Computed values

the reaction MoO(OH)Cl2* → MoO2Cl2* + H* on Mo(110) by rev-vdW-DF2 (remark: this method missed its lab check) → ETS − EIS, with the adsorbed reactant as initial state 0.51 eV
the reaction CHCCHCHCC* → CCHCHCC* + CH* on Ru(10-11) by optB88-vdW//rev-vdW-DF2 (remark: the same calculation in rev-vdW-DF2 missed its lab check) → ETS − EIS, with the adsorbed reactant as initial state 1.03 eV